Simulation summary

crystal & case & functional & remark & log10 hopping rate [s⁻¹], easiest (lowest-Ea) H hop among metals, charge -1, 100 °C & log10 hopping rate [s⁻¹], easiest (lowest-Ea) H hop among metals, charge -1, 250 °C & log10 hopping rate [s⁻¹], easiest (lowest-Ea) H hop among metals, charge -1, 400 °C \\
\hline
a-InGaZnO₄ with interstitial H & site mean & DD-PBE0 + transition-state theory with r2SCAN prefactors & a learned potential made the glass; not checked against measurements; in r2SCAN it would probably ionise first at some sites & 2.4 & 5.5 & 7.2 \\